An interstitial H atom neighboring an interstitial H atom (H_i–H_i) in bixbyite yttria (charge 0, C1 symmetry, local vibrational mode: the 6th highest of 6, a bend or wag of H across its bond to O) was studied in r2SCAN (remark: the structure may be metastable in r2SCAN), where its fractional contribution to the mode kinetic energy from the defect's hydrogen closest to oxygen equals 0.92, its fraction of the mode's kinetic energy on one O atom 0.98 Å from the defect H atom equals 0.03 and its angle of the vibration direction to a ⟨110⟩ axis for the defect's hydrogen atom nearest to oxygen equals 12 deg.
P at the Ge position neighboring P at the Si position (P_Ge–P_Si) in zincblende SiGe (F-43m) (an ordered alloy, charge 0, C3v symmetry, local vibrational mode: the only one, 2-fold degenerate) was studied in r2SCAN, where its fractional contribution to the mode kinetic energy from the defect's phosphorus closest to silicon equals 0.49, its squared amplitude of the normalized mass-weighted eigenvector on a Si atom 2.25 Å from the defect P, largest of 3 such values equals 0.16, its fraction of the mode's kinetic energy on a Si atom 2.25 Å from the defect's P atom (2nd largest fraction among 3 such atoms) equals 0.16 and its fraction of the mode's kinetic energy on a Si atom 2.25 Å from the defect's P atom (3rd largest fraction among 3 such atoms) equals 0.16.
Within r2SCAN, N at the S position neighboring Ta at the W position (N_S–Ta_W) in tungstenite (tungsten disulfide) (P63/mmc) (2H polytype, at the measured lattice, charge -1, Cs symmetry, local vibrational mode: the 4th highest of 4, mostly of atoms other than the defect's N, in a phonon gap) is found to have a mode KE fraction on one Ta (2.03 Å from defect N) of 0.26, a mode KE fraction on one W (2.00 Å from defect N) of 0.25 and a mode KE fraction on one W (2.01 Å from defect N) of 0.23.
Within r2SCAN, P at the N position neighboring a N vacancy defect (P_N–v_N) in hexagonal gallium nitride (charge -1, Cs symmetry, local vibrational mode: the 3rd highest of 3, in a phonon gap) is found to have a KE(defect P)/KE(mode) of 0.74, a greater of the fractional contributions to the mode kinetic energy from the 2 Ga neighbours 2.24 Å away from the P of the defect of 0.11, a mode KE fraction on one Ga (2.29 Å from defect P) of 0.08, a mode KE fraction on one Ga at 2.24 Å from defect P (lower of 2 values) of 0.03 and an inclination to the c axis of the motion of the phosphorus atom in the defect of 34 deg.
Within r2SCAN, Al on Ge's site next to P on Ge's site in α-quartz GeO2 (P3121) (charge 0, C1 symmetry, local vibrational mode: the 9th highest of 12, in a phonon gap) is found to have a fraction of the mode's kinetic energy on one O atom 1.50 Å from the defect P atom of 0.20, a fractional contribution to the mode's kinetic energy from the larger contributor of 2 oxygen atoms 1.55 Å from the defect's phosphorus of 0.18, a fraction of the mode's kinetic energy on one O atom 1.56 Å from the defect P atom of 0.14, a KE(O)/KE(mode) for O at 1.55 Å from defect P (lower ratio of 2 such atoms) of 0.10, a fraction of the mode's kinetic energy on one O atom 1.73 Å from the defect Al atom of 0.07 and a KE(defect P)/KE(mode) of 0.07.
Within r2SCAN, a C interstitial neighboring an interstitial O atom (C_i–O_i) in 4H-silicon carbide (4H polytype, charge -2, C1 symmetry, local vibrational mode: the 4th highest of 4 found about its light atoms, in a phonon gap) is found to have a mode KE fraction on one Si (1.74 Å from defect C) of 0.03.
Li on Ga's site next to interstitial H in β-Ga2O3 (C2/m) (charge 0, at a 4-fold site of Ga, C1 symmetry, local vibrational mode: the highest of 2, mainly a stretch of O-H) was studied in r2SCAN, where its KE(defect H)/KE(mode) equals 0.94 and its fraction of the mode's kinetic energy on one O atom 0.97 Å from the defect H atom equals 0.06.
S on a lattice site neighboring an interstitial H atom (S_C–H_i) in diamond (carbon) (charge +1, C3v symmetry, local vibrational mode: the 2nd highest of 2, a bend or wag of H across its bond to S, 2-fold degenerate) was studied in r2SCAN, where its KE(defect H)/KE(mode) equals 0.95.
C at the N position neighboring a N-on-O antisite defect (C_N–N_O) in sinoite (disilicon dinitride oxide) (charge +2, C1 symmetry, local vibrational mode: the 2nd highest of 2, mainly a stretch of Si-N, in a phonon gap) was studied in r2SCAN (remark: may lie within the host's longitudinal optical band), where its KE(defect N)/KE(mode) equals 0.46, its mode KE fraction on one Si (1.77 Å from defect N) equals 0.21, its KE(defect C)/KE(mode) equals 0.05 and its mode KE fraction on one Si (1.86 Å from defect N) equals 0.03.
Within r2SCAN, P on In's site next to interstitial H in zinc-blende InP (F-43m) (charge +1, C3v symmetry, local vibrational mode: the 6th highest of 9 found about its light atoms, mostly of atoms other than the defect's H and P, 2-fold degenerate, in a phonon gap) (remark: further local modes may be missing) is found to have a max. E_kin(atom)/E_kin(mode) among the 3 P atoms at 2.27 Å from the defect P of 0.28, a mode kinetic energy fraction on the 2nd largest contributor of the 3 P neighbors 2.27 Å from the defect's P of 0.22 and a 3rd largest fractional contribution to the kinetic energy of the mode among the 3 phosphorus atoms 2.27 Å from the defect's phosphorus atom of 0.21.
Within r2SCAN, B at the Al position neighboring Ge at the Al position (B_Al–Ge_Al) in wurtzite aluminum nitride (charge +1, Cs symmetry, local vibrational mode: the highest of 2, mostly of atoms other than the defect's B, in a phonon gap) is found to have a fractional contribution to the mode's kinetic energy from the larger contributor of 2 nitrogen atoms 1.65 Å from the defect's boron of 0.13, a fraction of the mode's kinetic energy on one N atom 1.64 Å from the defect B atom of 0.12, a KE(defect B)/KE(mode) of 0.10, a KE(N)/KE(mode) for N at 1.65 Å from defect B (lower ratio of 2 such atoms) of 0.09, a fraction of the mode's kinetic energy on a nearby N atom of 0.09 and a fraction of the mode's kinetic energy on one N atom 1.79 Å from the defect B atom of 0.02.
B at the Ga position neighboring O at the As position (B_Ga–O_As) in zincblende gallium arsenide (charge +1, Cs symmetry, local vibrational mode: the 4th highest of 4) was studied in r2SCAN (remark: the structure may be metastable in r2SCAN), where its KE(defect B)/KE(mode) equals 0.53, its KE(defect O)/KE(mode) equals 0.29, its mode KE fraction on one Ga (1.98 Å from defect O) equals 0.05, its fractional contribution to the mode's kinetic energy from the larger contributor of 2 arsenic atoms 2.15 Å from the defect's boron equals 0.05, its KE(As)/KE(mode) for As at 2.15 Å from defect B (lower ratio of 2 such atoms) equals 0.05 and its angle of the mode eigenvector to a ⟨111⟩ axis at the defect's boron atom equals 14 deg.
Within r2SCAN, Mo at the In position neighboring Si at the In position (Mo_In–Si_In) in bixbyite indium(III) oxide (Ia-3) (charge +2, C1 symmetry, local vibrational mode: the 2nd highest of 4 found about its light atoms) is found to have a KE(defect Si)/KE(mode) of 0.36, a highest single-atom kinetic energy fraction of the mode among 3 O neighbors at 1.70 Å from the defect Si atom of 0.29, a proportion of the vibrational mode's kinetic energy carried by an O neighbour 1.70 Å away from the Si of the defect (2nd greatest share of 3 such neighbours) of 0.15, a KE(O)/KE(mode) for O at 1.70 Å from defect Si (3rd highest ratio of 3 such atoms) of 0.09 and an angle of the mode eigenvector to a ⟨111⟩ axis at the defect's silicon atom of 27 deg.
Within r2SCAN, F at the S position neighboring O at the S position (F_S–O_S) in molybdenite (molybdenum disulphide) (P63/mmc) (2H polytype, at the measured lattice, charge +1, C3v symmetry, local vibrational mode: the 2nd highest of 3, 2-fold degenerate) is found to have a KE(defect O)/KE(mode) of 0.88, a squared amplitude of the normalized mass-weighted eigenvector on a Mo atom 2.04 Å from the defect O, largest of 3 such values of 0.04, a fraction of the mode's kinetic energy on a Mo atom 2.04 Å from the defect's O atom (2nd largest fraction among 3 such atoms) of 0.04 and a fraction of the mode's kinetic energy on a Mo atom 2.04 Å from the defect's O atom (3rd largest fraction among 3 such atoms) of 0.04.
C on O's site next to N on O's site in monoclinic ZrO2 (P21/c) (charge +2, at a 3-fold site of O, C1 symmetry, local vibrational mode: the only one, mainly a stretch of N-C) was studied in r2SCAN, where its KE(defect C)/KE(mode) equals 0.54 and its KE(defect N)/KE(mode) equals 0.46.
Within r2SCAN, Al at the Zn position neighboring Li at the Zn position (Al_Zn–Li_Zn) in zincblende zinc selenide (F-43m) (charge 0, Cs symmetry, local vibrational mode: the 5th highest of 6) is found to have a KE(defect Al)/KE(mode) of 0.78, a squared amplitude of the normalized mass-weighted eigenvector on a Se atom 2.42 Å from the defect Al, largest of 3 such values of 0.09, a KE(defect Li)/KE(mode) of 0.04, a fraction of the mode's kinetic energy on a Se atom 2.42 Å from the defect's Al atom (2nd largest fraction among 3 such atoms) of 0.03, a fraction of the mode's kinetic energy on a Se atom 2.42 Å from the defect's Al atom (3rd largest fraction among 3 such atoms) of 0.03 and an angle of the mode eigenvector to a ⟨111⟩ axis at the defect's aluminum atom of 27 deg.
C at the O position neighboring La at the Hf position (C_O–La_Hf) in HZO (Pc) (polar orthorhombic phase, Hf and Zr in alternate (001) planes, charge +1, at a 4-fold site of O, C1 symmetry, local vibrational mode: the only one) was studied in r2SCAN, where its KE(defect C)/KE(mode) equals 0.66, its fraction of the mode's kinetic energy on one O atom 1.50 Å from the defect C atom equals 0.17 and its fraction of the mode's kinetic energy on one O atom 1.49 Å from the defect C atom equals 0.14.
Mg at the Al position neighboring N at the O position (Mg_Al–N_O) in rhombohedral perovskite LAO (charge +4, C1 symmetry, local vibrational mode: the highest of 4 found about its light atoms, mainly a stretch of O-N) was studied in r2SCAN, where its KE(defect N)/KE(mode) equals 0.58, its fraction of the mode's kinetic energy on one O atom 1.29 Å from the defect N atom equals 0.34, its fraction of the mode's kinetic energy on one O atom 1.30 Å from the defect N atom equals 0.06 and its inclination to the c axis of the motion of the nitrogen atom in the defect equals 65 deg.
C at the O position neighboring Zn at the Al position (C_O–Zn_Al) in alpha-aluminum oxide (R-3c) (charge +2, C1 symmetry, local vibrational mode: the highest of 2) was studied in r2SCAN, where its KE(defect C)/KE(mode) equals 0.65, its fraction of the mode's kinetic energy on one O atom 1.43 Å from the defect C atom equals 0.17, its fraction of the mode's kinetic energy on one O atom 1.44 Å from the defect C atom equals 0.14 and its inclination to the c axis of the motion of the carbon atom in the defect equals 11 deg.
C on B's site next to a vacancy of B in h-BN (P63/mmc) (at the measured lattice, charge -1, Cs symmetry, local vibrational mode: the only one, mainly a stretch of N-C) was studied in r2SCAN, where its KE(defect C)/KE(mode) equals 0.49, its fraction of the mode's kinetic energy on one N atom 1.27 Å from the defect C atom equals 0.37 and its inclination to the c axis of the motion of the carbon atom in the defect equals 90 deg.
Within r2SCAN, Mg at the Zn position neighboring an interstitial Li atom (Mg_Zn–Li_i) in wurtzite zinc oxide (P63mc) (charge +1, Cs symmetry, local vibrational mode: the 4th highest of 5, in a phonon gap) is found to have a fraction of the mode's kinetic energy on one O atom 1.92 Å from the defect Li atom of 0.02 and an inclination to the c axis of the motion of the magnesium atom in the defect of 28 deg.
O on As's site next to a vacancy of Al in zinc-blende AlAs (F-43m) (charge 0, C3v symmetry, local vibrational mode: the highest of 5, 2-fold degenerate) was studied in r2SCAN (remark: the ground state's spin is unsure), where its KE(defect O)/KE(mode) equals 0.75, its highest single-atom kinetic energy fraction of the mode among 3 Al neighbors at 1.92 Å from the defect O atom equals 0.07, its proportion of the vibrational mode's kinetic energy carried by an Al neighbour 1.92 Å away from the O of the defect (2nd greatest share of 3 such neighbours) equals 0.07 and its KE(Al)/KE(mode) for Al at 1.92 Å from defect O (3rd highest ratio of 3 such atoms) equals 0.07.
Hf on La's site next to Si on La's site in hexagonal La2O3 (P-3m1) (charge +2, at a 4-fold site of O, C1 but nearly Cs symmetry, local vibrational mode: the 3rd highest of 4 found about its light atoms, mainly a stretch of O-Si) was studied in r2SCAN, where its fraction of the mode's kinetic energy on one O atom 1.68 Å from the defect Si atom equals 0.68, its KE(defect Si)/KE(mode) equals 0.17, its fractional contribution to the mode's kinetic energy from the larger contributor of 2 oxygen atoms 1.66 Å from the defect's silicon equals 0.06, its fraction of the mode's kinetic energy on one O atom 1.64 Å from the defect Si atom equals 0.05 and its KE(O)/KE(mode) for O at 1.66 Å from defect Si (lower ratio of 2 such atoms) equals 0.02.
An interstitial H atom neighboring an interstitial H atom (H_i–H_i) in zincblende gallium antimonide (F-43m) (charge 0, C1 but nearly Cs symmetry, local vibrational mode: the 3rd highest of 4, mainly a rattling of the whole H2 molecule) was studied in r2SCAN, where its mode kinetic energy fraction on the second of the defect's two H atoms equals 0.58, its fraction of the mode's kinetic energy on one of the two H atoms of the defect equals 0.41 and its angular deviation from ⟨110⟩ of the motion of the other atom of the defect's hydrogen pair equals 6 deg.